{"compound": "Mn3Co4Si", "space_group": "I4/mmm, #139", "system": "Al-on-Si substitution, on 1 of 4 sublattice sites", "method": "DFT-PBEsol", "density of electronic states g(E) within roughly 0.4 eV on either side of the Fermi level [states/eV per atom]": 0.611, "near-EF spin polarization [%]": 79.23, "total magnetization of the cell [μB]": 50.97, "largest atomic spin magnetic moment [μB]": 2.806}
{"compound": "BaMgAuGa2(100) slab", "space_group": "Imm2, #44", "system": "11.1 Å thick film", "method": "DFT (LDA)", "vacuum work function [eV]": 3.63}
{"compound": "PdTe2 (palladium ditelluride)", "space_group": "P-3m1, #164", "system": "Re-on-Pd substitution, on 1 of 9 sublattice sites", "method": "PET-OMAD-S (machine-learned potential)", "ΔE_sub [eV]": 2.23}
{"compound": "Y5Pd4In(110) slab", "space_group": "P4/mmm, #123", "system": "9.9 Å thick film", "method": "r2SCAN+SOC", "vacuum work function [eV]": 3.24}
{"compound": "In7Sn2", "space_group": "P-31m", "system": "Sb substituting for Sn, 1 in 6", "method": "DFT-r2SCAN", "ΔE_sub [eV]": 0.12}
{"compound": "IrBiSb(100) slab", "space_group": "P21/c, #14", "system": "12.2 Å thick film", "method": "r2SCAN+SOC", "remark": "doubtful: it includes the strain energy of another functional's geometry", "surface energy γ [J m⁻²]": 0.82}
{"compound": "η2-AlCu", "system": "neutral Cu vacancy (site 1 of 3), in the aluminum-rich limit, using a cell of 30 atoms", "method": "PET-MAD-S 1.6 (machine-learned potential)", "formation energy E_f [eV]": 0.78}
{"compound": "WMo2O6", "space_group": "P42/mnm, #136", "method": "DFT-HSE06", "computed electronic band gap [eV]": 0.00}
{"compound": "Y3WHf3N8", "space_group": "R-3m, #166", "method": "vdW-DF-C09", "density of electronic states g(E) within roughly 0.4 eV on either side of the Fermi level [states/eV per atom]": 0.300}
{"compound": "MgSc2Hf", "space_group": "P4/mmm, #123", "method": "DFT-r2SCAN", "density of electronic states g(E) within roughly 0.4 eV on either side of the Fermi level [states/eV per atom]": 0.974}
{"compound": "InSbSe3", "system": "two-dimensional (2D) nanosheet", "method": "TPSS", "E_vac − E_VBM [eV]": 5.28}
{"compound": "Mn2SbVO6", "space_group": "P21/c", "method": "DFT-r2SCAN", "remark": "not the ground state", "largest atomic spin magnetic moment [μB]": 4.347}
{"compound": "Nb3WMo8", "space_group": "Immm", "system": "(001) surface, 9.5 Å film", "method": "DFT-HSE06", "remark": "doubtful: it includes the strain energy of another functional's geometry", "surface energy γ [J m⁻²]": 3.76}
{"compound": "Fe2Pt3", "space_group": "Fdd2", "system": "(100) surface, 6.9 Å film", "method": "DFT-HSE06", "magnetization M [μB per atom]": 1.57}
{"compound": "Cs2CdGeTe4", "space_group": "I-42m, #121", "method": "r2SCAN+D3(BJ)", "directionally averaged hole effective mass (harmonic mean) [m_0]": 0.547}
{"compound": "GaBP2(11-20) slab", "space_group": "P3m1, #156", "system": "8.7 Å thick film", "method": "MS0", "remark": "doubtful: it includes the strain energy of another functional's geometry", "surface energy γ [J m⁻²]": 0.43}